DFT results

r2SCAN+rVV10 run on bare (101̄0) face of GaN, surface Ga atom (bonded to 3 N, and to Cl of the adsorbate; 0.1 Å above the adsorbate-free surface's top heavy atom) beside reacted BCl3 (split into BCl2 (on N) and Cl (on Ga)), coverage = 1.01/nm2 (remark: other products may be lower) finished: shortest Ga–N bond length = 1.87 Å, Ga-N bond length (max) = 1.99 Å, substrate–adsorbate bond distance d(Ga–Cl) = 2.18 Å